First-principles data

## ferroelectric orthorhombic hafnium oxide, Ti atom occupying a Hf lattice site, net spin 0 μB at charge 0 and 1 μB at charge -1
DFT-HSE06 results
remark: such values missed their lab check
emission width at 0 K (electron capture at charge 0): 0.58 eV
emission width at 0 K (hole capture at charge -1): 0.54 eV